First-principles data

LDA (VWN) gives the (110) surface of zinc-blende GaAs (F-43m) (6.0 Å film) (remark: doubtful: it includes the strain energy of another functional's geometry) a γ_surf of 0.84 J/m². When it is measured, the surface energy is 0.73 J/m² (single crystal, (110) face, indentation bend fracture).
optB88-vdW predicts that YGa2(11-20) surface (P6/mmm) (10.6 Å film) (remark: doubtful: it includes the strain energy of another functional's geometry) has a γ_surf of 1.29 J/m².
PBE+D3(BJ) gives CrB-type calcium monosilicide(001) surface (Cmcm) (9.7 Å film) a γ_surf of 1.05 J/m².
r²SCAN gives beta-ytterbium(001) surface (21.5 Å film) a γ_surf of 0.50 J/m².
r²SCAN gives Heusler LiNi2Sn(110) surface (4.2 Å film) a γ_surf of 0.93 J/m².
PBEsol gives Ge3SSeTe(010) surface (Cm) (10.0 Å film) (remark: doubtful: it includes the strain energy of another functional's geometry) a γ_surf of 0.33 J/m².
PET-OMat-S (machine-learned potential) gives MgCdS2(11-20) surface (P3m1) (8.2 Å film) a γ_surf of 0.41 J/m².
revTPSS predicts that ZrBeSi(11-20) surface (P63/mmc) (9.3 Å film) (remark: doubtful: it includes the strain energy of another functional's geometry) has a γ_surf of 2.56 J/m².
PBEsol gives L10 NiFe(101) surface (P4/mmm) (10.3 Å film) (remark: doubtful: it includes the strain energy of another functional's geometry) a γ_surf of 2.51 J/m².
PBE predicts that the (001) surface of Hf2Cd (I4/mmm) (20.6 Å film) has a γ_surf of 2.53 J/m².
PBE gives zirconium monogermanide(010) surface (Pnma) (7.9 Å film) a γ_surf of 1.50 J/m².
PBE predicts that HfSiC2(11-20) surface (R3m) (9.9 Å film) has a γ_surf of 1.36 J/m².
r²SCAN predicts that TaSiC2(11-20) surface (R3m) (8.0 Å film) has a γ_surf of 1.97 J/m².
SevenNet-0 (machine-learned potential) predicts that the (100) surface of Ni2GaSb (Pmn21) (3.6 Å film) has a γ_surf of 0.85 J/m².
PBEsol predicts that Hf2ZrTiN4(010) surface (C2/m) (4.7 Å film) (remark: doubtful: the cell isn't fully relaxed) has a γ_surf of 3.04 J/m².
PET-MAD-S 1.6 (machine-learned potential) gives rutile titanium dioxide(001) surface (8.9 Å film) a γ_surf of 1.40 J/m². In the lab, TiO2 (rutile, P42/mnm) shows a mean surface energy of 2.2 J/m² (surface enthalpy).